PBE0-D3(BJ)//ωB97X-D3(BJ) predicts that the gas-phase dissociation SeH(NHMe) → SeH + NHMe (remark: not checked against measurements) has a BDE(0 K) of 2.14 eV. r2SCAN-D4//ωB97X-D3(BJ) predicts that the gas-phase dissociation ZnH(NEt2) → ZnH + NEt2 (remark: not checked against measurements) has a BDE(0 K) of 2.87 eV. PBE0-D3(BJ)//ωB97X-D3(BJ) predicts that the gas-phase dissociation SiCl(NH2) → SiCl + NH2 (remark: not checked against measurements) has a BDE(0 K) of 4.38 eV. CCSD(T)//ωB97X-D3(BJ) gives the gas-phase dissociation AlMe(OtBu) → Al(OtBu) + CH3 (remark: not checked against measurements) a BDE(0 K) of 1.32 eV. PBE0-D3(BJ)//ωB97X-D3(BJ) predicts that the AlBr$_2$ + Br channel of gas-phase AlBr$_3$ dissociation (remark: not checked against measurements) has a BDE(0 K) of 4.08 eV. r2SCAN-D4//ωB97X-D3(BJ) gives the gas-phase dissociation InMe(OH)2 → InMe(OH) + OH (remark: not checked against measurements) a BDE(0 K) of 3.57 eV. r2SCAN-D4//ωB97X-D3(BJ) predicts that the SiI + O channel of gas-phase SiOI dissociation (remark: not checked against measurements) has a BDE(0 K) of 5.83 eV. PBE0-D3(BJ)//ωB97X-D3(BJ) predicts that the GaF$_2$ + Cl channel of gas-phase GaF$_2$Cl dissociation (remark: not checked against measurements) has a BDE(0 K) of 4.05 eV. B2GP-PLYP-D3(BJ)//ωB97X-D3(BJ) predicts that the gas-phase dissociation Ru(EtCp)Et(CO) → Ru(EtCp)(CO) + C2H5 (remark: not checked against measurements) has a BDE(0 K) of 3.16 eV. PBE0-D3(BJ)//ωB97X-D3(BJ) gives the gas-phase dissociation IrCl(CO) → IrCl + CO (remark: not checked against measurements) a BDE(0 K) of 2.84 eV. CCSD(T)//ωB97X-D3(BJ) predicts that the gas-phase dissociation Al(vinyl) → Al + C2H3 (remark: not checked against measurements) has a BDE(0 K) of 3.42 eV. ωB97M-V//ωB97X-D3(BJ) predicts that the gas-phase dissociation SnMe3 → SnMe2 + CH3 (remark: not checked against measurements) has a BDE(0 K) of 1.67 eV.